First-principles data

monoclinic Ge3N8Si3 (space group C2) / PBE / minimum distance from N to its nearest neighbors: 1.745 angstrom / longest N–X distance (X = first-shell neighbor): 1.888 angstrom